compound & system & functional & remark & result \\
\hline
a-In-Zn-O (cation ratio In:Zn = 2:1) & O atom (bonded to 4 In; 3.91 Å from the defect) at an O vacancy holding two H (charge +2; as one H on metal and a hydroxyl; the missing O was bonded to 2 In and 2 Zn; nearest metals Zn at 2.2 Å, In at 2.2 Å, Zn at 2.3 Å, In at 2.6 Å and In at 2.9 Å) & HSE06 on r2SCAN geometries & such values missed their lab check; a learned potential made the glass; includes a lasting rearrangement of the glass & ¹⁷O quadrupole coupling C_Q (eQV_zz/h) 2.63 MHz \\
amorphous In-Ga-Zn oxide (In:Ga:Zn = 1:4:1) & O atom (bonded to 2 In and 1 Zn at 1.91 to 2.19 Å), defect-free, quenched sample 4 & r2SCAN with semicore states & such values missed their lab check; a learned potential made the glass & ¹⁷O quadrupole coupling C_Q (eQV_zz/h) 5.44 MHz \\
amorphous In-Ga-Zn oxide (In:Ga:Zn = 1:1:2) & O atom (bonded to 2 Ga and 1 Zn; 3.97 Å from the defect) at interstitial H (charge +1; as a hydroxyl; nearest metals Zn at 2.3 Å, Zn at 2.4 Å, Ga at 2.8 Å, Zn at 3.1 Å and Ga at 3.2 Å) & HSE06 on r2SCAN geometries & such values missed their lab check; a learned potential made the glass & ¹⁷O quadrupole coupling C_Q (eQV_zz/h) 5.44 MHz \\
amorphous InGaZnO4 & O atom (bonded to 1 In, 1 Ga and 2 Zn; 3.13 Å from the defect) at an O vacancy holding one H (charge -1; as H on metal; the missing O was bonded to 3 In; nearest metals In at 1.7 Å, In at 1.8 Å, In at 2.2 Å, Zn at 3.1 Å and In at 3.2 Å) & HSE06 on r2SCAN geometries & such values missed their lab check; a learned potential made the glass; it may ionize in a larger cell; metals trap two of the electrons, and in HSE06 such forms are almost never as stable as charge +1 & ¹⁷O quadrupole coupling C_Q (eQV_zz/h) -2.35 MHz \\
a-Ga-Zn-O (cation ratio Ga:Zn = 2:1) & O atom (neighbours Ga at 1.82 Å (which has 4 O), Ga at 1.85 Å (4 O), Zn at 2.07 Å (5 O); 2.41 Å from the defect) at an O vacancy with one H 2.2 Å away (charge -1; as H on metal; the missing O was bonded to 2 Ga and 1 Zn; the metals nearest to the vacant site are Ga at 1.2 Å, Zn at 1.9 Å, Ga at 2.4 Å, Ga at 2.7 Å and Zn at 3.1 Å) & HSE06 on r2SCAN geometries & such values missed their lab check; a learned potential made the glass; metals trap two of the electrons & ¹⁷O quadrupole coupling C_Q (eQV_zz/h) 5.39 MHz; EFG tensor asymmetry 0.36 \\
a-Ga-Zn-O (cation ratio Ga:Zn = 5:1) & O atom (bonded to 1 Ga and 2 Zn at 1.89 to 1.95 Å), quenched, defect-free, sample ID 3 & LAK on r2SCAN geometries & such values missed their lab check; a learned potential made the glass & ¹⁷O quadrupole coupling C_Q (eQV_zz/h) 3.11 MHz \\
amorphous mixed oxide of indium, gallium and zinc in the atomic proportions 2:1:2 & O atom (bonded to 2 In and 1 Ga; to 1 In, 1 Ga and 2 Zn without the defect; 2.87 Å from the defect) at an O vacancy (charge +2; the missing O was bonded to 2 In, 1 Ga and 1 Zn; nearest metals Ga at 1.6 Å, Zn at 2.1 Å, In at 2.6 Å, In at 2.8 Å and Zn at 3.4 Å) & LAK on r2SCAN geometries & such values missed their lab check; a learned potential made the glass & ¹⁷O quadrupole coupling C_Q (eQV_zz/h) 4.79 MHz \\
a-In-Ga-O (cation ratio In:Ga = 1:2) & O atom (bonded to 3 Ga; 2.96 Å from the defect) at an O vacancy holding two H (charge +2; as one H on metal and a hydroxyl; the missing O was bonded to 3 Ga; nearest metals Ga at 1.8 Å, Ga at 2.3 Å, Ga at 2.7 Å, Ga at 3.0 Å and Ga at 3.0 Å) & r2SCAN & such values missed their lab check; a learned potential made the glass & ¹⁷O quadrupole coupling C_Q (eQV_zz/h) 6.52 MHz; EFG tensor asymmetry 0.26 \\
a-Ga-Zn-O (cation ratio Ga:Zn = 1:5) & O atom (bonded to 4 Zn; 2.66 Å from the defect) at an O vacancy with one H 2.1 Å away (charge -1; as H on metal; the missing O was bonded to 1 Ga and 2 Zn; the metals nearest to the vacant site are Ga at 1.4 Å, Zn at 1.7 Å, Zn at 1.7 Å, Zn at 2.9 Å and Ga at 3.2 Å) & HSE06 on r2SCAN geometries & such values missed their lab check; a learned potential made the glass; metals trap two of the electrons, and in HSE06 such forms are almost never as stable as charge +1 & ¹⁷O quadrupole coupling C_Q (eQV_zz/h) -1.87 MHz \\
a-In-Zn-O (cation ratio In:Zn = 1:5) & O atom (bonded to 2 In and 2 Zn; 3.16 Å from the defect) at interstitial H (charge -1; as H on metal; nearest metals Zn at 1.7 Å, Zn at 1.7 Å, Zn at 2.9 Å, Zn at 3.1 Å and Zn at 3.2 Å) & r2SCAN & such values missed their lab check; a learned potential made the glass; usually not the lowest form at this charge; the sign means little, as η is near 1 & ¹⁷O quadrupole coupling C_Q (eQV_zz/h) 2.55 MHz; EFG tensor asymmetry 0.90 \\
amorphous mixed oxide of indium, gallium and zinc in the atomic proportions 1:3:6 & O atom (bonded to 1 In, 1 Ga and 2 Zn; 3.46 Å from the defect) at an O vacancy with one H 4.0 Å away (charge -1; as H on metal; the missing O was bonded to 2 Ga and 2 Zn; the metals nearest to the vacant site are Ga at 1.3 Å, Zn at 1.8 Å, Zn at 2.0 Å, Zn at 3.1 Å and Ga at 3.6 Å) & LAK on r2SCAN geometries & such values missed their lab check; a learned potential made the glass; metals trap two of the electrons, and in HSE06 such forms are almost never as stable as charge +1; includes a lasting rearrangement of the glass; the sign means little, as η is near 1 & ¹⁷O quadrupole coupling C_Q (eQV_zz/h) 1.06 MHz \\
amorphous mixed oxide of indium, gallium and zinc in the atomic proportions 2:3:1 & O atom (bonded to 2 Ga and 1 Zn; 2.69 Å from the defect) at an O vacancy holding one H (charge -1; as H on metal; the missing O was bonded to 2 In and 1 Ga; nearest metals In at 1.6 Å, Ga at 2.4 Å, In at 2.4 Å, Ga at 2.8 Å and Zn at 3.1 Å) & LAK on r2SCAN geometries & such values missed their lab check; a learned potential made the glass; metals trap two of the electrons, and in HSE06 such forms are almost never as stable as charge +1 & ¹⁷O quadrupole coupling C_Q (eQV_zz/h) 5.24 MHz \\
amorphous mixed oxide of indium, gallium and zinc in the atomic proportions 1:2:1 & O atom (bonded to 2 In and 2 Ga at 1.94 to 2.35 Å), quenched, defect-free, sample ID 6 & r2SCAN with semicore states & such values missed their lab check; a learned potential made the glass & ¹⁷O quadrupole coupling C_Q (eQV_zz/h) 2.53 MHz \\
a-In-Ga-O (cation ratio In:Ga = 1:5) & O atom (bonded to 3 Ga; 3.53 Å from the defect) at interstitial H (charge -1; as a hydroxyl; nearest metals Ga at 2.2 Å, Ga at 2.3 Å, Ga at 2.3 Å, Ga at 2.6 Å and Ga at 2.7 Å) & LAK on r2SCAN geometries & such values missed their lab check; a learned potential made the glass; metals trap two of the electrons, and in HSE06 such forms are almost never as stable as charge +1; includes a lasting rearrangement of the glass & ¹⁷O quadrupole coupling C_Q (eQV_zz/h) 4.63 MHz \\
non-crystalline In$_2$O$_3$ & O atom (bonded to 4 In; 3.23 Å from the defect) at two interstitial H from a split H2 (charge 0; as one H on metal and a hydroxyl; the metals nearest to either H are In at 1.7 Å, In at 2.7 Å, In at 2.8 Å, In at 2.9 Å and In at 3.2 Å) & HSE06 on r2SCAN geometries & such values missed their lab check; a learned potential made the glass; includes a lasting rearrangement of the glass & ¹⁷O quadrupole coupling C_Q (eQV_zz/h) -2.64 MHz \\
amorphous Ga-Zn oxide (Ga:Zn = 1:1) & O atom (bonded to 1 Ga and 2 Zn at 1.84 to 1.99 Å), defect-free, quenched sample 7 & LAK on r2SCAN geometries & such values missed their lab check; a learned potential made the glass & ¹⁷O quadrupole coupling C_Q (eQV_zz/h) 4.20 MHz \\
amorphous mixed oxide of indium, gallium and zinc in the atomic proportions 5:1:6 & O atom (bonded to 1 In and 3 Zn; 2.91 Å from the defect) at an O vacancy holding one H (charge -1; as H on metal; the missing O was bonded to 1 In and 2 Zn; nearest metals Zn at 1.9 Å, Zn at 2.0 Å, In at 2.4 Å, In at 2.7 Å and Zn at 2.8 Å) & LAK on r2SCAN geometries & such values missed their lab check; a learned potential made the glass; metals trap two of the electrons, and in HSE06 such forms are almost never as stable as charge +1 & ¹⁷O quadrupole coupling C_Q (eQV_zz/h) 1.01 MHz \\
amorphous mixed oxide of indium, gallium and zinc in the atomic proportions 3:2:1 & O atom (bonded to 1 In, 1 Ga and 1 Zn at 1.83 to 2.12 Å), quenched, defect-free, sample ID 4 & r2SCAN with semicore states & such values missed their lab check; a learned potential made the glass & ¹⁷O quadrupole coupling C_Q (eQV_zz/h) 5.93 MHz \\
amorphous In-Ga-Zn oxide (In:Ga:Zn = 10:1:1) & O atom (bonded to 4 In; 3.28 Å from the defect) at an O vacancy with one H 2.5 Å away (charge -1; as H on metal; the missing O was bonded to 2 In and 1 Ga; the metals nearest to the vacant site are In at 1.4 Å, Ga at 1.6 Å, In at 2.2 Å, In at 3.2 Å and In at 3.5 Å) & HSE06 on r2SCAN geometries & such values missed their lab check; a learned potential made the glass; metals trap two of the electrons, and in HSE06 such forms are almost never as stable as charge +1 & ¹⁷O quadrupole coupling C_Q (eQV_zz/h) 0.86 MHz \\
a-In-Ga-O (cation ratio In:Ga = 1:1) & O atom (bonded to 2 In and 2 Ga at 1.92 to 2.17 Å), quenched, defect-free, sample ID 6 & r2SCAN with semicore states & such values missed their lab check; a learned potential made the glass; the sign means little, as η is near 1 & ¹⁷O quadrupole coupling C_Q (eQV_zz/h) -1.87 MHz \\
a-In-Ga-O (cation ratio In:Ga = 2:1) & O atom (bonded to 2 In and 2 Ga; 3.44 Å from the defect) at an O vacancy (charge 0; the missing O was bonded to 4 In; nearest metals In at 1.6 Å, In at 2.2 Å, In at 2.2 Å, In at 2.6 Å and In at 3.6 Å) & r2SCAN & such values missed their lab check; a learned potential made the glass & ¹⁷O quadrupole coupling C_Q (eQV_zz/h) 3.33 MHz; EFG tensor asymmetry 0.74 \\
a-Ga-Zn-O (cation ratio Ga:Zn = 1:2) & O atom (bonded to 2 Ga and 1 Zn at 1.82 to 1.93 Å), quenched, defect-free, sample ID 6 & r2SCAN with semicore states & such values missed their lab check; a learned potential made the glass & ¹⁷O quadrupole coupling C_Q (eQV_zz/h) 5.26 MHz \\
amorphous mixed oxide of indium, gallium and zinc in the atomic proportions 4:1:1 & O atom (bonded to 3 In and 1 Ga; 3.53 Å from the defect) at an O vacancy (charge 0; the missing O was bonded to 3 In and 2 Zn; nearest metals In at 1.5 Å, In at 2.3 Å, In at 2.4 Å, Zn at 2.4 Å and Zn at 2.5 Å) & HSE06 on r2SCAN geometries & such values missed their lab check; a learned potential made the glass & ¹⁷O quadrupole coupling C_Q (eQV_zz/h) -3.05 MHz \\
amorphous In-Zn oxide (In:Zn = 5:1) & O atom (bonded to 4 In; 3.31 Å from the defect) at interstitial H (charge +1; as a hydroxyl; nearest metals In at 2.6 Å, In at 2.7 Å, In at 2.8 Å, In at 2.9 Å and In at 3.0 Å) & HSE06 on r2SCAN geometries & such values missed their lab check; a learned potential made the glass; the sign means little, as η is near 1 & ¹⁷O quadrupole coupling C_Q (eQV_zz/h) 2.35 MHz \\